| crystal | space group | case | method | volume per atom [Å³ per atom] |
|---|---|---|---|---|
| IrRuO$_4$ | Cmmm | +3% axial strain in the [010] direction | r2SCAN meta-GGA | 10.8 |